Bi2MgTiO6 (Pc) was studied in r²SCAN+rVV10, where its bulk modulus B equals 102 GPa.

ZrTe₃ (P2₁/m) was studied in r²SCAN+D4, where its bulk modulus B equals 28 GPa.